harmonic transition-state theory on optB88-vdW//rev-vdW-DF2 predicts that the reaction Rh(C2H4)2(acac)* → Rh(C2H4)(acac)* + C2H4* on Rh(111) precovered with 23.5 B per nm² (1.57 nm² cell, acac: acetylacetonate) (remark: the same calculation in rev-vdW-DF2 missed its lab check on clean surfaces' barriers; an adsorbed state may be short-lived; the layer has a lower arrangement that the search missed; the surface itself rearranges; the search may have missed a lower arrangement of the layer; may be too fast, as any rise to the separated fragments isn't counted) has a log₁₀ of the forward rate constant kf (s⁻¹) at 200 °C of 9.3, a log₁₀ of the forward rate constant kf (s⁻¹) at 300 °C of 9.9 and a log₁₀ of the forward rate constant kf (s⁻¹) at 400 °C of 10.4.
harmonic transition-state theory on optB88-vdW//rev-vdW-DF2 predicts that the reaction CH3OH* → CH3* + OH* on Ru(0001) precovered with 2.5 acac per nm² (1.59 nm² cell, acac: acetylacetonate) (remark: the same calculation in rev-vdW-DF2 missed its lab check on clean surfaces' barriers; the barrier may be too high, as the path starts above the reactants' lowest state; the barrier may be too low, as DFT didn't follow the whole path) has a log₁₀ of the forward rate constant kf (s⁻¹) at 200 °C of -0.8, a log₁₀ of the forward rate constant kf (s⁻¹) at 300 °C of 1.8, a log₁₀ of the forward rate constant kf (s⁻¹) at 400 °C of 3.7, a log₁₀(k_−1/s⁻¹), reverse step, per site with θ = 1 for each reacting adsorbate, T = 300 °C of -6.9 and a log10 of the unblocked reaction probability per gas-surface encounter at 300 °C (no blocking by the layer) of -7.9.
harmonic transition-state theory on optB88-vdW//rev-vdW-DF2 gives the reaction Al(CH3CH(CH2)CH3)Cl2* → Al(CH3CH(CH2)CH3)Cl* + Cl* on Al-terminated D023-ZrAl3(110) (remark: the same calculation in rev-vdW-DF2 missed its lab check on barriers) a log₁₀ of the forward rate constant kf (s⁻¹) at 200 °C of 11.5, a log₁₀ of the forward rate constant kf (s⁻¹) at 300 °C of 11.7, a log₁₀ of the forward rate constant kf (s⁻¹) at 400 °C of 11.9, a log₁₀(k_−1/s⁻¹), reverse step, per site with θ = 1 for each reacting adsorbate, T = 300 °C of 11.4 and a log10 of the probability of reaction per surface impingement from the gas at 300 °C of 0.0.
harmonic transition-state theory on RPBE//rev-vdW-DF2 predicts that the reaction Al(CH3CH(CH2)CH3)(Me-amd)* → Al(CH3CH(CH2)CH3)* + Me-amd* on Al-terminated NiAl(100) (Me-amd: N,N'-dimethylacetamidinate) (remark: DFT didn't follow the whole path) has a log₁₀ of the forward rate constant kf (s⁻¹) at 200 °C of 5.5, a log₁₀ of the forward rate constant kf (s⁻¹) at 300 °C of 6.9, a log₁₀ of the forward rate constant kf (s⁻¹) at 400 °C of 7.8 and a log₁₀(k_−1/s⁻¹), reverse step, per site with θ = 1 for each reacting adsorbate, T = 300 °C of 1.6.
harmonic transition-state theory on optB88-vdW//rev-vdW-DF2 gives the reaction Ru(Cp)* → Ru* + (Cp)* on Al-terminated RuAl(100) precovered with 7.4 Al per nm² (1.07 nm² of surface per periodic cell) (remark: the same calculation in rev-vdW-DF2 missed its lab check on clean surfaces' barriers; DFT didn't follow the whole path) a log₁₀ of the forward rate constant kf (s⁻¹) at 200 °C of -7.0, a log₁₀ of the forward rate constant kf (s⁻¹) at 300 °C of -3.5, a log₁₀ of the forward rate constant kf (s⁻¹) at 400 °C of -1.0 and a log₁₀(k_−1/s⁻¹), reverse step, per site with θ = 1 for each reacting adsorbate, T = 300 °C of 9.7.
harmonic transition-state theory on r2SCAN+rVV10//rev-vdW-DF2 predicts that CH3CH(CH3)OH* dissociation to CH3CH(CH3)O* + H* on F/Mo(110) with 10.7 F atoms/nm² (1.12 nm² of surface per periodic cell) (remark: the same calculation in rev-vdW-DF2 missed its lab check on clean surfaces' barriers; the layer has a lower arrangement that the search missed; the barrier may be too high, as the path starts above the reactants' lowest state; may be too fast, as any rise to the separated fragments isn't counted) has a log₁₀ of the forward rate constant kf (s⁻¹) at 200 °C of 5.6, a log₁₀ of the forward rate constant kf (s⁻¹) at 300 °C of 6.9 and a log₁₀ of the forward rate constant kf (s⁻¹) at 400 °C of 7.8.
harmonic transition-state theory on optB88-vdW//rev-vdW-DF2 predicts that the elementary step Co(CH2CHCH2)(CO)3* → Co(CO)3* + CH2CHCH2* over the Si termination of CoSi2(111) in the presence of preadsorbed hydrogen (8.1 atoms/nm²) (1.49 nm² of surface per periodic cell) (remark: the same calculation in rev-vdW-DF2 missed its lab check on clean surfaces' barriers; the layer has a lower arrangement that the search missed; a lower path may have been missed; may be too fast, as any rise to the separated fragments isn't counted) has a log₁₀ of the forward rate constant kf (s⁻¹) at 200 °C of 8.9, a log₁₀ of the forward rate constant kf (s⁻¹) at 300 °C of 9.8 and a log₁₀ of the forward rate constant kf (s⁻¹) at 400 °C of 10.5.
harmonic transition-state theory on RPBE//rev-vdW-DF2 gives breakdown of CHC(O)O already adsorbed on platinum (111) into CO2* and CH* a log₁₀ of the forward rate constant kf (s⁻¹) at 200 °C of 6.6, a log₁₀ of the forward rate constant kf (s⁻¹) at 300 °C of 7.9, a log₁₀ of the forward rate constant kf (s⁻¹) at 400 °C of 8.8 and a log₁₀(k_−1/s⁻¹), reverse step, per site with θ = 1 for each reacting adsorbate, T = 300 °C of -7.5.